Pt5P2 (C2/c) (r2SCAN structure, axes b < c < a) was studied in PBEsol + Boltzmann transport with a constant mean free path (remark: not checked against measurements), where its transverse ordinary magnetoresistance Δρ/ρ_0 (three-axis mean, B × mean free path = 100 T·nm) equals 4.4 %, its transverse ordinary magnetoresistance Δρ/ρ_0 (three-axis mean, B × mean free path = 1000 T·nm) equals 92 %, its longitudinal orbital MR (three-axis average, field × mean free path = 100 T nm) equals 1.8 % and its longitudinal orbital MR (three-axis average, field × mean free path = 1000 T nm) equals 32 %.

anyuiite (AuPb2) (r2SCAN-relaxed structure) was studied in PBEsol + Boltzmann transport with a constant mean free path (remark: not checked against measurements), where its transverse ordinary magnetoresistance Δρ/ρ_0 (three-axis mean, B × mean free path = 100 T·nm) equals 1.9 %, its transverse ordinary magnetoresistance Δρ/ρ_0 (three-axis mean, B × mean free path = 1000 T·nm) equals 44 %, its longitudinal orbital MR (three-axis average, field × mean free path = 100 T nm) equals 1.1 % and its longitudinal orbital MR (three-axis average, field × mean free path = 1000 T nm) equals 26 %.

Within HSE06 + Boltzmann transport with a constant mean free path, Zr3Pd4 (R-3) (r2SCAN structure) (remark: not checked against measurements) is found to have a transverse ordinary magnetoresistance Δρ/ρ_0 (three-axis mean, B × mean free path = 100 T·nm) of 2.7 %, a transverse ordinary magnetoresistance Δρ/ρ_0 (three-axis mean, B × mean free path = 1000 T·nm) of 60 %, a longitudinal orbital MR (three-axis average, field × mean free path = 100 T nm) of 1.6 % and a longitudinal orbital MR (three-axis average, field × mean free path = 1000 T nm) of 32 %.

Within LAK + Boltzmann transport with a constant mean free path, the barium aluminum silicide BaAl2Si2 (Pnma) (r2SCAN cell and atomic positions, with c > a > b) (remark: not checked against measurements; its Fermi surface is small, so slight doping could change this greatly) is found to have a transverse ordinary magnetoresistance Δρ/ρ_0 (three-axis mean, B × mean free path = 100 T·nm) of 5.1 %, a transverse ordinary magnetoresistance Δρ/ρ_0 (three-axis mean, B × mean free path = 1000 T·nm) of 280 %, a longitudinal orbital MR (three-axis average, field × mean free path = 100 T nm) of 0.48 % and a longitudinal orbital MR (three-axis average, field × mean free path = 1000 T nm) of 4.1 %.

Within LAK + Boltzmann transport with a constant mean free path, Li5Sn2 intermetallic (R-3m) (r2SCAN-relaxed structure) (remark: not checked against measurements) is found to have a transverse ordinary magnetoresistance Δρ/ρ_0 (three-axis mean, B × mean free path = 100 T·nm) of 0.64 %, a transverse ordinary magnetoresistance Δρ/ρ_0 (three-axis mean, B × mean free path = 1000 T·nm) of 21 %, a longitudinal orbital MR (three-axis average, field × mean free path = 100 T nm) of 0.37 % and a longitudinal orbital MR (three-axis average, field × mean free path = 1000 T nm) of 15 %.

Within HSE06 + Boltzmann transport with a constant mean free path, arsenopyrite-type cobalt diantimonide (r2SCAN cell and atomic positions, with c > a > b) (remark: not checked against measurements) is found to have a transverse ordinary magnetoresistance Δρ/ρ_0 (three-axis mean, B × mean free path = 100 T·nm) of 2.3 %, a transverse ordinary magnetoresistance Δρ/ρ_0 (three-axis mean, B × mean free path = 1000 T·nm) of 110 %, a longitudinal orbital MR (three-axis average, field × mean free path = 100 T nm) of 0.83 % and a longitudinal orbital MR (three-axis average, field × mean free path = 1000 T nm) of 20 %.

the lutetium iridium germanide LuIrGe (Pnma) (r2SCAN cell and atomic positions, with c > a > b) was studied in LAK + Boltzmann transport with a constant mean free path (remark: not checked against measurements), where its transverse ordinary magnetoresistance Δρ/ρ_0 (three-axis mean, B × mean free path = 100 T·nm) equals 0.87 %, its transverse ordinary magnetoresistance Δρ/ρ_0 (three-axis mean, B × mean free path = 1000 T·nm) equals 33 %, its longitudinal orbital MR (three-axis average, field × mean free path = 100 T nm) equals 0.47 % and its longitudinal orbital MR (three-axis average, field × mean free path = 1000 T nm) equals 12 %.

the zirconium copper phosphide Zr4CuP (P4/mcc) (r2SCAN-relaxed structure) was studied in PBEsol + Boltzmann transport with a constant mean free path (remark: not checked against measurements), where its transverse ordinary magnetoresistance Δρ/ρ_0 (three-axis mean, B × mean free path = 100 T·nm) equals 5.0 %, its transverse ordinary magnetoresistance Δρ/ρ_0 (three-axis mean, B × mean free path = 1000 T·nm) equals 110 %, its longitudinal orbital MR (three-axis average, field × mean free path = 100 T nm) equals 2.3 % and its longitudinal orbital MR (three-axis average, field × mean free path = 1000 T nm) equals 28 %.

Within r2SCAN + Boltzmann transport with a constant mean free path, BaCu6As2 (P4/mmm) (r2SCAN structure) (remark: not checked against measurements) is found to have a transverse ordinary magnetoresistance Δρ/ρ_0 (three-axis mean, B × mean free path = 100 T·nm) of 1.4 %, a transverse ordinary magnetoresistance Δρ/ρ_0 (three-axis mean, B × mean free path = 1000 T·nm) of 32 %, a longitudinal orbital MR (three-axis average, field × mean free path = 100 T nm) of 0.55 % and a longitudinal orbital MR (three-axis average, field × mean free path = 1000 T nm) of 7.5 %.

Within r2SCAN + Boltzmann transport with a constant mean free path, D022 TaNi3 (r2SCAN-relaxed structure) (remark: not checked against measurements) is found to have a transverse ordinary magnetoresistance Δρ/ρ_0 (three-axis mean, B × mean free path = 100 T·nm) of 0.17 %, a transverse ordinary magnetoresistance Δρ/ρ_0 (three-axis mean, B × mean free path = 1000 T·nm) of 11 %, a longitudinal orbital MR (three-axis average, field × mean free path = 100 T nm) of 0.16 % and a longitudinal orbital MR (three-axis average, field × mean free path = 1000 T nm) of 11 %.

Zr5Ni4Al (P4/m) (r2SCAN structure) was studied in r2SCAN + spin-orbit coupling + Boltzmann transport with a constant mean free path (remark: not checked against measurements), where its transverse ordinary magnetoresistance Δρ/ρ_0 (three-axis mean, B × mean free path = 100 T·nm) equals 1.2 %, its transverse ordinary magnetoresistance Δρ/ρ_0 (three-axis mean, B × mean free path = 1000 T·nm) equals 39 %, its longitudinal orbital MR (three-axis average, field × mean free path = 100 T nm) equals 0.61 % and its longitudinal orbital MR (three-axis average, field × mean free path = 1000 T nm) equals 15 %.

Within r2SCAN + spin-orbit coupling + Boltzmann transport with a constant mean free path, the tantalum rhodium silicide TaRhSi (Pnma) (r2SCAN cell and atomic positions, with c > a > b) (remark: not checked against measurements) is found to have a transverse ordinary magnetoresistance Δρ/ρ_0 (three-axis mean, B × mean free path = 100 T·nm) of 2.7 %, a transverse ordinary magnetoresistance Δρ/ρ_0 (three-axis mean, B × mean free path = 1000 T·nm) of 100 %, a longitudinal orbital MR (three-axis average, field × mean free path = 100 T nm) of 0.97 % and a longitudinal orbital MR (three-axis average, field × mean free path = 1000 T nm) of 23 %.

the lanthanum rhodium arsenide LaRhAs (I41md) (r2SCAN-relaxed structure) was studied in r2SCAN + Boltzmann transport with a constant mean free path (remark: not checked against measurements), where its transverse ordinary magnetoresistance Δρ/ρ_0 (three-axis mean, B × mean free path = 100 T·nm) equals 1.4 %, its transverse ordinary magnetoresistance Δρ/ρ_0 (three-axis mean, B × mean free path = 1000 T·nm) equals 42 %, its longitudinal orbital MR (three-axis average, field × mean free path = 100 T nm) equals 0.41 % and its longitudinal orbital MR (three-axis average, field × mean free path = 1000 T nm) equals 11 %.

L11 silver antimony telluride (r2SCAN-relaxed structure) was studied in r2SCAN + spin-orbit coupling + Boltzmann transport with a constant mean free path (remark: not checked against measurements; without dispersion, so weakly bound layers or chains may lie too far apart; the lattice has imaginary phonons at 295 K in one or more functionals), where its transverse ordinary magnetoresistance Δρ/ρ_0 (three-axis mean, B × mean free path = 100 T·nm) equals 3.9 %, its transverse ordinary magnetoresistance Δρ/ρ_0 (three-axis mean, B × mean free path = 1000 T·nm) equals 200 %, its longitudinal orbital MR (three-axis average, field × mean free path = 100 T nm) equals 1.8 % and its longitudinal orbital MR (three-axis average, field × mean free path = 1000 T nm) equals 40 %.

Within r2SCAN + spin-orbit coupling + Boltzmann transport with a constant mean free path, the cesium mercury bromide CsHgBr3 (Pm-3m) (r2SCAN-relaxed structure) (remark: not checked against measurements; without dispersion, so weakly bound layers or chains may lie too far apart) is found to have a transverse ordinary magnetoresistance Δρ/ρ_0 (three-axis mean, B × mean free path = 100 T·nm) of 2.9 %, a transverse ordinary magnetoresistance Δρ/ρ_0 (three-axis mean, B × mean free path = 1000 T·nm) of 81 %, a longitudinal orbital MR (three-axis average, field × mean free path = 100 T nm) of 0.16 % and a longitudinal orbital MR (three-axis average, field × mean free path = 1000 T nm) of 0.86 %.

Within r2SCAN + Boltzmann transport with a constant mean free path, NbIr intermetallic (Pmma) (r2SCAN-optimized geometry with lattice parameters b < c < a) (remark: not checked against measurements) is found to have a transverse ordinary magnetoresistance Δρ/ρ_0 (three-axis mean, B × mean free path = 100 T·nm) of 2.4 %, a transverse ordinary magnetoresistance Δρ/ρ_0 (three-axis mean, B × mean free path = 1000 T·nm) of 43 %, a longitudinal orbital MR (three-axis average, field × mean free path = 100 T nm) of 0.62 % and a longitudinal orbital MR (three-axis average, field × mean free path = 1000 T nm) of 9.6 %.